First-principles data

formula  system  theory  remark  result
α-cristobalite SiO2(101) with 4.9 single silanols per nm²  band of the antisymmetric O-H stretch of hydrogen-bonded OH2 bonded to La (one mode per cell) at the reacting site before the step La-O-H* + HfCl4 → La-O-HfCl3* + HCl (earlier: LaCp3 binds at O-H and loses Cp as CpH, then H2O replaces the grafted group's Cp with OH, releasing CpH (twice)), 1.6 nm² cell  GGA-PBEsol  such values missed their lab check in r2SCAN+rVV10; other bonds also changed, which the equation doesn't show  harmonic wavenumber 3473 cm-1
hydroxylated monoclinic HfO2(-111), with 2.3 terminal OH and 2.3 bridging OH per nm²  band of the bend of OH bonded to two Hf (the higher in wavenumber of 2 such; one mode per cell) at the reacting site before the step O-H* + AlMe3 → O-AlMe2* + CH4, 1.3 nm² cell  rev-vdW-DF2  such values missed their lab check in r2SCAN+rVV10  harmonic wavenumber 1080 cm-1
otherwise H-covered Si(110)  band of the Si-H stretch of SiH bonded to three Si (2 modes per cell) beside the reacting site before the step SiH2Cl2(g) → SiH2Cl* + Cl* (at two bonded surface atoms (bare Ge and bare Ge)), 1.3 nm² cell  GGA-PBEsol  -  harmonic wavenumber (intensity-weighted mean) 2078 cm-1
clean (100) face of germanium with p(2×2)-ordered buckled dimers  band of the C-H stretch of CH3 bonded to N (the higher in wavenumber of 2 such; one mode per cell) at the reacting site after the step Hf(NEtMe)4 → Hf(NEtMe)3* + NEtMe*, 1.3 nm² cell  r²SCAN+rVV10  the product may have lower forms  harmonic wavenumber 2955 cm-1; anharmonic wavenumber (Morse estimate) 2818 cm-1; harmonic wavenumber with D in place of H 2182 cm-1
pristine Ir(111)  band of the bend of CH bonded to two C and Co (mixed with the C-C stretch of CH bonded to two C and Co; the 4th highest in wavenumber of 6 such; 2 modes per cell) at the reacting site after the step CoCp(CO)2 → Co(C5H5)(CO)* + CO*, 1.0 nm² cell  GGA-PBEsol  such values missed their lab check in r2SCAN+rVV10; the product may have lower forms  harmonic wavenumber (intensity-weighted mean) 986 cm-1